Calculated properties

Formula & System & Method & Shortest Ir–O(hydroxo) bond distance [Å] & Maximum Ir–OH bond distance [Å] \\
\hline
aqueous species Ir(OH)6²⁻ & octahedral structure, 2S + 1 = 2 & B3LYP-D4/C-PCM with no outer waters & 1.999 & 2.061 \\